[r2SCAN+rVV10] (101) face of low cristobalite (SiO₂) bearing 4.9 Cl atoms per nm², etch step (*O)SiCl3 + HCl(g) → *OH + SiCl4(g) (HCl breaking the last Si-O back bond; once the site has reacted with 2 HCl), cell area 1.63 nm²: calculated E_g of the thin slab before reaction, surface states included = 6.57 eV, calculated E_gap (thin slab, incl. surface states, TS) = 4.93 eV, calculated thin-slab band gap including surface states after the reaction step and removal of any gaseous product = 6.70 eV